Computed values

According to r²SCAN+rVV10 shifted to the HSE06 gap, the cesium rubidium aluminum bromide CsRbAl<sub>2</sub>Br<sub>8</sub> (R-3) has an ordinary index n<sub>o</sub> at 589 nm (E ⊥ c) of 1.73 and a n (E ∥ c, λ = 589 nm) of 1.72. At the r²SCAN shifted to the HSE06 gap level, the bismuth titanium oxide Bi<sub>4</sub>Ti<sub>3</sub>O<sub>12</sub> (C2/m) shows an energy at which direct absorption first reaches 1 per micrometre of 4.05 eV, a computed excess of the optical onset over the energy gap of 0.77 eV, an energy at which direct absorption first reaches 10 per micrometre of 4.76 eV, a direct absorption coefficient at 589 nm of 0.00 per μm and a maximum theoretical PV efficiency for a 0.5-micrometer-thick absorber (direct absorption only) of 0.0 %. According to r2SCAN, MgCoIO<sub>6</sub> (P312) has a principal component of the electric field gradient at the oxygen site of -13.2 ×10²¹ V/m², a quadrupole asymmetry parameter for oxygen of 0.92, an unsigned quadrupole coupling constant (QCC) of O of 8.18 MHz and a highest ν<sub>NQR</sub>(O) of 2.19 MHz. According to r2SCAN, ZrTi2NiPd3As4 (Pm) has a resistivity × MFP, worst axis of 275 ×10⁻¹⁶ Ω m².